HfFeIr2Co2Ga2 [P-4m2], neutral Hf vacancy, 32-atom cell, from the pure elements
functional: SevenNet-l3i5 (machine-learned potential)
formation energy: 3.09 eV